Computed values

| crystal | case | functional | remark | result |
|---|---|---|---|---|
| bare monoclinic HfO2(-111) | surface O atom (bonded to 2 Hf, and to Ti of the adsorbate; level with the adsorbate-free surface's top heavy atom) beside reacted TiI4 (split into I3Ti (on Hf and O) and I (on Hf)), coverage 0.76 per nm² | r2SCAN ΔSCF on r2SCAN+rVV10 geometries | its lab check passed, but had no case like this; other products may be lower | EB(O 1s) (adsorbate-free surface E_vac = 0, calibrated to one experimental line) 535.70 eV; O 1s binding energy shift relative to the substrate peak 0.22 eV; O 1s XPS shift due to initial-state effects, measured from the substrate's own peak 0.57 eV; O 1s final-state shift vs. the substrate line -0.35 eV |
| (101) surface of α-cristobalite SiO2 with a single-silanol density of 4.9 nm⁻² | surface O atom (bonded to Si, and to Sb of the adsorbate; 0.4 Å below the adsorbate-free surface's top heavy atom) beside the adsorbed product of the step O-SbBr2* + H2O → O-SbBr(OH)* + HBr (earlier: SbBr3 binds at O-H and loses Br as HBr), at a coverage of 0.61/nm² | r2SCAN ΔSCF on r2SCAN+rVV10 geometries | its lab check passed, but had no case like this; the product may have lower forms; less sure, as electrons probably drifted into a level that the hole pulls down | EB(O 1s) (adsorbate-free surface E_vac = 0, calibrated to one experimental line) 537.44 eV; O 1s binding energy shift relative to the substrate peak -0.53 eV; O 1s final-state shift vs. the substrate line -0.66 eV |